3C-gallium phosphide, rhodium on the gallium site (Rh_Ga), total magnetization (μB): 3 for q = -1, 2 for q = -2; DD-r2SCAN (remark: such values missed their lab check); emission linewidth at 0 K for electron capture by the -1 charge state: 0.14 eV; emission FWHM at 0 K for hole capture in charge state -2: 0.15 eV
wurtzite ZnO (space group P63mc), Pt on Zn's site, charge -1, 1 unpaired electron, Pt relaxed off the site, no free-carrier scattering, 1e20 defects/cm³, averaged over directions; HSE06 (partly with r2SCAN force constants) + T-matrix and Boltzmann transport (remark: the same calculation in r2SCAN missed its lab check on dopants that give free carriers; the defect's scattering is probably a little low; leaves out scattering by the defect's spin or reorientation); phononic thermal conductivity k_ph at 200 K: 31.6 W/(m·K); phononic thermal conductivity k_ph at 400 K: 18.7 W/(m·K); phononic thermal conductivity k_ph at 600 K: 13.3 W/(m·K)
initially bare α-quartz SiO2(0001), closed by siloxane bridges, after replacing 2.8 O per nm² by S, surface unit cell of 1.44 nm²; r2SCAN+rVV10; mean Bader charge before modification of surface Si bonded to 1 S of the added atoms: 3.36 e; mean Bader charge of surface Si bonded to 1 added S, after modification: 3.23 e; average initial length of the Si–O back bonds left unbroken by the modification, for surface Si atoms that bond to 1 added S: 1.611 Å; mean interatomic distance along intact Si–O back bonds in the modified surface, for surface Si binding 1 added S: 1.620 Å
Ti5Si3 (space group P63/mcm), Ga on Ti's site, the lowest of the inequivalent sites; RPBE on r2SCAN geometries (remark: not checked against measurements); dissolution energy of Ga with elemental bulk Ga and Ti as reference states: 1.71 eV
cassiterite (tin dioxide), vacancy–antimony defect pair (V_Sn–Sb_Sn), charge -2, spin 1/2, about C1 symmetry, nucleus: Sn with 6 O at 2.06 to 2.07 Å, 3.56 Å from the atom with the most spin; r2SCAN on HSE06 geometries (remark: not fully relaxed); Voronoi atomic spin population ρ: -0.001 electrons
non-crystalline HfAl2O5, reaction Hf-O + NH3 → Hf-NH2 + H-O of one molecule with one Hf-O bond, one bond chosen for product stability, 1.96 Å long, coordination 6 O at the attacked Hf and 2 Hf at the leaving O, angle at that O 139°; rev-vdW-DF2 on r2SCAN+rVV10 geometries (remark: not checked against measurements; a learned potential made the glass; other bonds change too; the search is unsure in glasses with a metal); initial-state energy (molecule next to the bond) referenced to the free gas and the bare glass: 1.06 eV
decomposition of RuCl4* to RuCl3* + Cl* on Ru/Si-terminated RuSi(110) in the CsCl structure type, preloaded with 4.1 I/nm², 0.97 nm² surface supercell; rev-vdW-DF2 (remark: this method missed its lab check on clean surfaces' barriers; the layer rearranges into a higher form than its reference, and a lower one may exist; an adsorbed state may be short-lived; the saddle has no imaginary mode on a rigid slab); intrinsic activation energy of the surface step, from the adsorbed reactant: 0.56 eV
Ti3SiC2 (titanium silicon carbide) (space group P63/mmc), gallium on the titanium site (Ga_Ti), lowest-energy inequivalent site; optB86b-vdW on r2SCAN geometries (remark: not checked against measurements); dissolution energy of Ga with elemental bulk Ga and Ti as reference states: 3.80 eV
rhombohedral lanthanum aluminate (space group R-3c), molybdenum on the aluminum site (Mo_Al); r2SCAN with HSE06 band edges (remark: such peaks were too low in GaN); emission peak energy for radiative hole capture in charge state +1: 1.90 eV
amorphous InGaZnO_x (In/Ga/Zn molar ratio 2/3/1), Zn atom (bonded to 5 O; 2.74 Å from the defect) at interstitial H (charge -1; as a hydroxyl; nearest metals Ga at 2.1 Å, Ga at 2.3 Å, In at 2.4 Å, Zn at 2.7 Å and Zn at 3.2 Å); LAK on r2SCAN geometries (remark: such values missed their lab check; a learned potential made the glass; the structure isn't a minimum in HSE06; metals trap two of the electrons, and in HSE06 such forms are almost never as stable as charge +1); zinc-67 quadrupolar coupling C_Q: -26.7 MHz
alpha-gallium nitride, vacancy–cadmium defect pair (V_Ga–Cd_Ga), total magnetization (μB): 2 for q = -2, 1 for q = -3; HISS (remark: the pair isn't bound at some charges; this method missed its lab check); (2-/3-) thermodynamic transition level above the valence band edge: 2.56 eV; (2-/3-) thermodynamic transition level below the conduction band edge: 1.50 eV
HfZrO4 (HZO) (space group Pc), yttrium–scandium defect pair (Y_Hf–Sc_Hf), polar orthorhombic phase, Hf and Zr in alternate (001) planes, charge -1, spin 1/2, about C1 symmetry, nucleus: Y with 7 O at 2.16 to 2.43 Å, part of the defect, 2.43 Å from the atom with the most spin; DFT-HSE06 (remark: this charge is never the stable one; the isotropic part lacks core polarization); ⁸⁹Y hyperfine A-tensor eigenvalue of smallest magnitude: -1.38 MHz; ⁸⁹Y hyperfine A-tensor eigenvalue of second-largest magnitude: -1.44 MHz; ⁸⁹Y HFC principal value (largest in magnitude): -7.29 MHz
short-circuited TiN(111)/Hf0.5Zr0.5O2(001)/TiN(111) capacitor with a polar Pca2_1 film and N-terminated electrodes, single-domain ordered alloy with 8 cation layers, abrupt contacts to rock-salt TiN strained to the film's lattice, zero of polarization at cubic fluorite, polarized toward the top contact, where 1/2 H is added per outermost cation; RPBE on r2SCAN+rVV10 geometries (remark: not checked against measurements; an electrode reconstructed; an electrode reconstructed in the reference capacitor); n-type Schottky barrier shift at the top interface with respect to the stoichiometric case: -0.29 eV
Nb in place of one Al atom in the top plane of the Al-terminated NiAl(100) surface; r2SCAN+rVV10 on rescaled rev-vdW-DF2 geometries (remark: the same calculation in rev-vdW-DF2 missed its lab check on pure metals); ΔE_seg (this site minus the equivalent site at 5.7 Å depth): -0.56 eV
the reaction SiHCl3* → SiCl3* + H* on Ni/Si-terminated NiSi(111) precovered with 7.8 Ni per nm², 1.16 nm² cell; harmonic transition-state theory on rev-vdW-DF2 (remark: this method missed its lab check on clean surfaces' barriers; no saddle, as the path falls straight to the products; may be too fast, as any rise to the separated fragments isn't counted); common logarithm of the reaction probability per molecule striking the surface from the gas at 300 °C: 0.0
α-quartz germanium dioxide (space group P3121), boron on the germanium site (B_Ge), net spin moment: 2 μB for charge +1, 1 μB for charge 0, metastable defect configuration for charge 0; DFT-HSE06 (remark: the same atoms are lower as another defect; such energies were too low in their lab check); vertical optical emission energy, conduction band to defect, charge +1 before capture: 3.80 eV; vertical photoionization energy for hole emission from charge state +1: 1.78 eV